Simulation summary

* gaseous Y(NH2)(NEtMe)2⁻, doublet, anion of: amidobis(ethylmethylamido)yttrium: ωB97X-D3(BJ) lowest Hirshfeld spin population on one ethylmethylamido ligand 0.05, highest Hirshfeld spin population on one ethylmethylamido ligand 0.08